Interstitial Fe next to interstitial H in diamond cubic Si (Fd-3m) (charge +2, spin 3/2, about Cs symmetry, nucleus: Fe with 10 Si at 2.42 to 2.81 Å, part of the defect and with the most spin) was studied in r²SCAN on HSE06 geometries (remark: transition-metal guests' couplings missed their lab check; the orbital term is left out, and may be large), where its isotropic ⁵⁷Fe hyperfine coupling a equals -9.95 MHz and its axial ⁵⁷Fe hyperfine coupling b (A∥ = a + 2b) equals -1.28 MHz.
The reaction Mo(NtBu)2(NMe2)* + H2 → MoH(NtBu)2* + HNMe2 on amorphous Si3N4 with 4.3 NH2 and 4.3 NH per nm², carrying the product of N-H* + Mo(NtBu)2(NMe2)2 → N-Mo(NtBu)2(NMe2)* + HNMe2 (2.33 nm² cell, gas at 10 Pa) was studied in transition-state theory on HSE06-D3(BJ)//r²SCAN+rVV10 (remark: not checked against measurements; its edge-sharing tetrahedra may be unusually reactive; one patch of a glass that a learned potential made; the adsorbed and transition states count from slightly different forms of the surface; the reference surface relaxed to a lower form; the slab has a lower form), where its log10 of the net rate per site in s⁻¹, ignoring competing reactions (150 °C) equals -13.4, its log10 of the net rate per site in s⁻¹, ignoring competing reactions (250 °C) equals -10.4, its log10 of the net rate per site in s⁻¹, ignoring competing reactions (350 °C) equals -8.4 and its log10 of the net rate per site in s⁻¹, ignoring competing reactions (450 °C) equals -7.0.
the transition state of the gas-phase silylation Pt(acac)2 + SiH4 → Pt(SiH3)(acac) + Hacac (singlet path, step 2 of 2; Hacac: acetylacetone (enol), acac: acetylacetonate) was studied in ωB97X-D3(BJ), where its magnitude of the imaginary frequency equals 79 cm-1, its Pt-H distance (additional bond between the two reactants) equals 1.56 Å, its Pt-H Mayer bond order (additional bond between the two reactants) equals 0.65 and its total Hirshfeld charge on the first reactant's atoms equals -0.02 e.
the reaction Rh(EtCp)(CO)* → Rh(CO)* + (EtCp)* on Rh(111) was studied in harmonic transition-state theory on RPBE//rev-vdW-DF2 (remark: DFT didn't follow the whole path), where its log10 of the forward rate constant in s⁻¹ (200 °C) equals 4.6, its log10 of the forward rate constant in s⁻¹ (300 °C) equals 6.1, its log10 of the forward rate constant in s⁻¹ (400 °C) equals 7.1 and its log10 of the backward rate constant in s⁻¹ (300 °C, per site at unit coverages) equals 10.3.
Interstitial Ni at the Si core of the basal 90° Shockley partial in SiC (P63mc) (4H polytype, Burgers vector 1/3⟨1-100⟩, line along ⟨11-20⟩, glide plane (0001), core structure: glide set, with the double-period reconstruction, one defect per 12.3 Å of line) was studied in r2SCAN (remark: this method missed its lab check in Si), where its binding energy to the dislocation (positive if they attract, Fermi level 0.48 eV above the valence band) equals 2.12 eV and its binding energy to the dislocation (positive if they attract, Fermi level 2.4 eV above the valence band) equals 1.87 eV.
Within r²SCAN ΔSCF on r²SCAN+rVV10 geometries, an N atom (in C10H24MoN3; bonded to C and Mo, and to Hf of the surface) of the adsorbed product of the step O-H* + Mo(NtBu)2(NMe2)2 → O-Mo(NtBu)2(NMe2)* + HNMe2 on hydroxylated (-111) face of monoclinic-phase HfO2 bearing 2.3 terminal and 2.3 bridging OH groups per square nanometer (surface concentration Γ = 0.76 nm⁻²) (remark: its lab check passed, but had no case like this; the product may have lower forms) is found to have a core-level N 1s binding energy (from the vacuum level of the adsorbate-free surface, calibrated to one measured line) of 401.91 eV.
a 4-atom Cu cluster on α-cristobalite SiO2(101) with 4.9 F per nm² (unreacted with the surface) was studied in PBEsol (remark: the same calculation in r2SCAN+rVV10 missed its lab check), where its energy of the heaped or upright form less the flat-lying form equals -0.15 eV.
Ga-site Fe at the (111) ISF in GaSb (gallium antimonide) (F-43m) (charge state 0) was studied in r2SCAN, where its magnetic moment of Fe (on the site nearest the fault plane) equals 3.58 μB and its magnetic moment of Fe (far from the fault) equals 3.58 μB.